- ordered Ba0.2Sr0.8Te (I4/mmm, no. 139): r2SCAN+rVV10 constant-volume specific heat capacity at 298 K 0.217 kJ/(kg K)
- FeS2O6 (P-1): r2SCAN+U constant-volume specific heat capacity at 298 K 0.695 kJ/(kg K)
- CaCuSeF (P4/nmm, no. 129): r²SCAN constant-volume specific heat capacity at 298 K 0.461 kJ/(kg K)
- rhombohedral CsGeCl3 (R3m, no. 160): r2SCAN+rVV10 constant-volume specific heat capacity at 298 K 0.386 kJ/(kg K)
- SrSe2F10 (C2/c, no. 15): r2SCAN+rVV10 constant-volume specific heat capacity at 298 K 0.620 kJ/(kg K)
- Hg2OCl (C2/c, no. 15): r²SCAN constant-volume specific heat capacity at 298 K 0.202 kJ/(kg K)
- AgZnGaTe3 (Cm): r2SCAN+rVV10 constant-volume specific heat capacity at 298 K 0.231 kJ/(kg K)
- BeS (P6_3mc, no. 186): r²SCAN constant-volume specific heat capacity at 298 K 0.876 kJ/(kg K)
- La2Ti2O7 (C2/m, no. 12): r²SCAN constant-volume specific heat capacity at 298 K 0.441 kJ/(kg K)
- Mg2InMoO6 (P1, no. 1): r2SCAN+U constant-volume specific heat capacity at 298 K 0.531 kJ/(kg K)
- V2SiO4 (Pnma): r2SCAN+U constant-volume specific heat capacity at 298 K 0.621 kJ/(kg K)
- YAg2ScO4 (P-3m1, no. 164): r²SCAN constant-volume specific heat capacity at 298 K 0.397 kJ/(kg K)
- LaBiCu2O2S2 (P4mm, no. 99): r²SCAN constant-volume specific heat capacity at 298 K 0.316 kJ/(kg K)
- Ag2GeO3 (P2_12_12_1, no. 19): r²SCAN constant-volume specific heat capacity at 298 K 0.359 kJ/(kg K)
- Cs2SnS3 (C2/m): r2SCAN+rVV10 constant-volume specific heat capacity at 298 K 0.293 kJ/(kg K)
- NaLuS2 (R-3m, no. 166): r²SCAN constant-volume specific heat capacity at 298 K 0.354 kJ/(kg K)
- Zr3Pd4Bi4 (I-42m, no. 121): r²SCAN constant-volume specific heat capacity at 298 K 0.172 kJ/(kg K)
- ordered Cd0.25Zn0.75Se (P-43m, no. 215): r²SCAN constant-volume specific heat capacity at 298 K 0.305 kJ/(kg K)
- NiSn(BO3)2 (R-3, no. 148): r2SCAN+U constant-volume specific heat capacity at 298 K 0.520 kJ/(kg K)
- Ag3PO4 (R3c, no. 161): r²SCAN constant-volume specific heat capacity at 298 K 0.367 kJ/(kg K)
- rhombohedral CrI3: r2SCAN+U+rVV10 constant-volume specific heat capacity at 298 K 0.223 kJ/(kg K)
- CeB4O6(OH)2Cl (Cc, no. 9): r2SCAN+U constant-volume specific heat capacity at 298 K 0.613 kJ/(kg K)
- MgFeTi4O10 (Amm2): r2SCAN+U constant-volume specific heat capacity at 298 K 0.685 kJ/(kg K)
- ZnAu2F8 (P2_1/c, no. 14): r²SCAN constant-volume specific heat capacity at 298 K 0.375 kJ/(kg K)